SnPdRhHf (F-43m), (110) surface plane, 6.9 Å film by r²SCAN => calculated band gap 0.0 eV
Au3Mn (P63/mmc), (0001) surface plane, 11.7 Å film by PBEsol (remark: not the ground state) => calculated band gap 0.0 eV